Calculated properties

argyrodite-type TiAg8S6 by DFT-r2SCAN → bulk modulus 51 GPa
orthorhombic Bi2TeO6 [#64] by GW (G0W0@r²SCAN) → calculated band gap 3.21 eV
tetragonal Zn2Au5Sr2 [#123] by DFT-r2SCAN → absorption of a small sphere in water (400 to 700 nm) 22 μm²/μm³, absorption of a small sphere in water (700 to 1350 nm) 4.0 μm²/μm³
Cd3ZnO4 [Cmmm] by DFT-r2SCAN → elastic constant (C11) 211 GPa, elastic constant (C12) 119 GPa, elastic constant (C13) 90.6 GPa, elastic constant (C22) 237 GPa, elastic constant (C23) 116 GPa, elastic constant (C33) 190 GPa
orthorhombic Ag4Y3Si4 [#71] by DFT-r2SCAN → absorption of a small sphere in water (400 to 700 nm) 12 μm²/μm³, absorption of a small sphere in water (700 to 1350 nm) 5.5 μm²/μm³
orthorhombic NiC6N2H4Br2 [#26] by r²SCAN+rVV10 → Curie temperature 6.5 K, mean field temperature 44 K, Curie Weiss temperature 44 K, magnon bandwidth 23 meV
Ti3Ta4W2 [P-1] by DFT-r2SCAN → states at Fermi level with spin-orbit coupling 1.11 per eV per atom, cohesive energy with spin-orbit coupling 6.58 eV/atom
alpha-FeP4 [#14] by r²SCAN shifted to the HSE06 gap → refractive index at 589 nm (nearly perpendicular to the bc plane) 4.15, refractive index at 589 nm (at 7° from c) 4.19, refractive index at 589 nm (along b) 4.22
monoclinic HfTl2Br4Cl2 [#12] by r²SCAN+rVV10 → electrons per atom (filled shells, Tl 6s) 2.0, band centre from the valence band top (filled shells, Tl 6s) -3.09 eV, electrons per atom (filled shells, Tl 6p) 0.7, electrons per atom (filled shells, Hf 5d) 2.5, electrons per atom (filled shells, Br 4p) 5.3, band centre from the valence band top (filled shells, Br 4p) -1.39 eV
monoclinic C14H8ClCuN5O4 [#9] by r²SCAN+rVV10 shifted to the HSE06 gap → refractive index at 589 nm (at 58° from a) 1.57, refractive index at 589 nm (along b) 1.94, refractive index at 589 nm (at 27° from c) 2.06
monoclinic Ge4SiS6 [#9] by r²SCAN+rVV10 shifted to the HSE06 gap → calculated onset above band gap 0.20 eV, onset of direct absorption at 10 per μm 2.67 eV, direct absorption at 589 nm 0.00 per μm, efficiency of an ideal solar cell 0.5 μm thick by direct absorption 13.6 %
ReO2F3 [P21/c] by r²SCAN+rVV10 → mean electron mass 26.00 m_e
CsAg2Br2F [P21/m] by r²SCAN+rVV10 → mean Bader basin volume (Cs) 33.8 Å³, mean Bader basin volume (Ag) 19.9 Å³, mean Bader basin volume (Br) 31.6 Å³, mean Bader basin volume (F) 13.6 Å³
Y2MnS4 [Cmc21] by DFT-r2SCAN → nearest neighbours (Mn–S) 2.53 Å, nearest neighbours (Y–S) 2.70 Å
rhombohedral AuMnSe2 [#166] by DFT-r2SCAN → sizes of spin moments (with spin-orbit coupling, Mn) 3.95 μB
SrZnAl [Cmce] by DFT-r2SCAN → volume 26.1 Å³/atom